DFT results

r2SCAN+rVV10 predicts that Hf₆Ge₇Se₇ (space group No. 129) has a flatness of the equilibrium crystal habit of 3.05, a percentage of total facet area from the dominant form in the equilibrium morphology of 60 %, a Wulff-shape surface energy Σγ_hkl A_hkl/ΣA_hkl of 0.73 J/m², an E_f of a 5 nm nanoparticle of -0.836 eV atom⁻¹ and a degree of sphericity of the equilibrium crystal habit of 0.75.
r²SCAN gives Ti₂ReNi₂Ga (space group No. 164) a modulus of elasticity in shear of 58 GPa and an elastic modulus (E) of 159 GPa.
r²SCAN gives a (0 0 1)-oriented Zr₄GaSi₃ surface (space group No. 8) a surface formation energy of 2.0 J/m².
r²SCAN predicts that a dilute O solute in Ti4MoN4 (space group I4/m) has a solution energy of O on the N site of -4.28 eV, a heat of solution of oxygen on the nitrogen sublattice at the solubility limit of 0.36 eV and a volume change per O atom substituting for N of 0.7 Å3.
r2SCAN+D4 gives Th₂C (space group No. 166) a cell volume per atom of 25 Å3/atom.
r²SCAN predicts that a (0 0 1)-oriented La₅YIr₃ surface (space group No. 8) (slab: large) has an energy of adsorption of CO (r²SCAN meta-GGA) of -1.52 eV.
r²SCAN gives the (21-30) surface of kotulskite (PdTe) (space group P63/mmc) a surface formation energy of 0.5 J/m².
r²SCAN gives Sc₄Zr₂SiN₈ (space group No. 12) a modulus of elasticity in shear of 151 GPa and an elastic modulus (E) of 367 GPa.
DD-RSH-CAM with spin-orbit coupling gives MgSnO₃ (space group No. 163) a computed E_gap of 6.1 eV. As measured, MgSnO3 (phase not stated) has an optical gap of 3.38 eV (film, direct allowed, spray-deposited from 1:1 Mg:Sn solution, annealed at 500 C, Tauc plot).
r²SCAN gives TiTaC (space group No. 109) a calculated density of 9.69 g/cm3, an energy above the convex hull of competing phases of 113 meV per atom, a cohesive energy (E_coh) of 7.37 eV atom⁻¹ and an electronic density of states at the Fermi level N(EF) of 0.41 per eV per atom.
r²SCAN gives MnCu₂P₂ (space group No. 164) a B0 of 101 GPa.
r2SCAN+rVV10 gives Chevrel-phase MgMo3Se4 (space group P-1) a B0 of 73 GPa.
r²SCAN predicts that Mg₃Be₄Te₇ (space group No. 5) has a magnetic moment per atom of 0.0 Bohr magnetons per atom.
G₀W₀@r2SCAN (with r2SCAN's spin-orbit coupling added) predicts that Na2SnO3 (space group C2/c) has a computed minimum direct band gap (G0W0+SOC) of 5.34 eV and a computed G0W0+SOC direct–fundamental gap difference of 0.07 eV.
r2SCAN+D4, harmonic predicts that Nb₂S (space group No. 129) has a lowest zone-centre optical mode frequency calculated with r2SCAN (negative if imaginary) of 70 cm-1, a highest q = 0 phonon frequency from the analytic part of the r2SCAN dynamical matrix of 319 cm-1, a lowest phonon frequency at cell-doubling wave vectors from r2SCAN (negative values denote imaginary modes) of 37 cm-1, a frequency of the most unstable phonon mode from r2SCAN (negative, or 0 if all modes are stable) of 0 cm-1, a highest phonon frequency calculated with r2SCAN of 346 cm-1 and a r²SCAN mean phonon frequency of 209 cm-1.
a hydrogen-like model (on r2SCAN's band mass) gives a Zn-for-Ga substitution (Zn_Ga) in Sc₂GaAlTe₆ (space group No. 31) (remark: a hydrogen-like estimate) an acceptor energy level EA measured from the top of the valence band of 0.04 eV and a deepest defect level measured from the nearest band edge of 0.04 eV.